Calculated properties

NiScC$_2$ (space group #129) by r2SCAN => plasma frequency 3.9 eV, Fermi-surface rms of the electron group velocity 0.35 ×10⁶ m/s, electron–phonon coupling-weighted log-average phonon energy ħω_log 30 meV, ħω̄_2 43 meV, λ⟨ω²⟩ 900 meV², phonon energy at which the cumulative electron-phonon coupling λ(ω) reaches half its total 30 meV